{"compound": "Mo (molybdenum)", "space_group": "Im-3m", "system": "one sulfur atom captured by a single vacancy, S adjacent to 13 Mo, relative to the vacancy-free host and S2 gas", "method": "RPBE on rescaled r2SCAN geometries", "remark": "not checked against measurements", "solution energy E_sol excluding zero-point energy [eV]": 0.89, "zero-point-corrected dissolution energy (zero-point term from r²SCAN) [eV]": 0.90}
{"compound": "molybdenum interstitial in amorphous La2O3", "system": "+4 charge state, Fermi level at the middle of the gap, averaged over supercells using the most stable site in each", "method": "r2SCAN", "remark": "not checked against measurements; a learned potential made the glass; the glass settled further in some cells", "solution energy with bulk molybdenum as the reference state [eV]": -0.02, "E_sol vs. isolated Mo atom [eV]": -5.64}
{"compound": "CoSi2 (cobalt disilicide)", "space_group": "Fm-3m", "system": "Li_Si center", "method": "PBEsol on r2SCAN geometries", "remark": "not checked against measurements", "solution energy of Li relative to bulk Li and bulk Si [eV]": 1.70}
{"compound": "an extra Sn atom in hydrogenated amorphous silicon carbonitride (SiCN:H) with 39% H", "system": "charge +1, Fermi level at mid-gap, mean over cells' lowest sites", "method": "HSE06 on r2SCAN geometries", "remark": "not checked against measurements; the glass is a bond-switching model", "E_sol vs. isolated Sn atom [eV]": -0.49}
{"compound": "Ta2N (tantalum heminitride)", "space_group": "P-31m", "system": "Mn_Ta center", "method": "RPBE on r2SCAN geometries", "remark": "not checked against measurements", "solution energy of Mn relative to bulk Mn and bulk Ta [eV]": 1.36}
{"compound": "RuAl (ruthenium monoaluminide)", "space_group": "Pm-3m", "system": "H_i center, most stable position, H coordination: 2 Ru + 2 Al, H source: H2(g)", "method": "r2SCAN", "remark": "not checked against measurements", "solution energy E_sol excluding zero-point energy [eV]": 0.35, "heat of solution with zero-point correction [eV]": 0.46}
{"compound": "Ga-atom interstitial in amorphous SiCN:H film material with hydrogen concentration of 39 at.%", "system": "for q = 0, averaged over cells with only the lowest-energy site of each counted", "method": "r2SCAN+rVV10 on r2SCAN geometries", "remark": "not checked against measurements; the glass is a bond-switching model; the glass settled further in some cells", "solution energy with bulk gallium as the reference state [eV]": 1.47, "E_sol vs. isolated Ga atom [eV]": -1.56}
{"compound": "CuAl2 (copper dialuminide)", "space_group": "I4/mcm", "system": "one P atom captured by the Al monovacancy, 2 Cu and 4 Al around P, counting Al vacancy formation relative to pure Al, P supplied by PH3 with loss of H2", "method": "RPBE on rescaled r2SCAN geometries", "remark": "not checked against measurements", "solution energy E_sol excluding zero-point energy [eV]": 0.63, "zero-point-corrected dissolution energy (zero-point term from r²SCAN) [eV]": 0.44}